{"formula": "Cd₂Ge₂PBi₂As", "sg": "C2", "xc": "DFT-PBEsol", "cell volume per atom [Å3/atom]": 28.3}
{"formula": "RuMoNbC(112̄0)", "sg": "P6̄m2", "case": "film 4.5 angstroms in thickness", "xc": "DFT-r2SCAN", "specific surface energy [J m⁻²]": 2.71}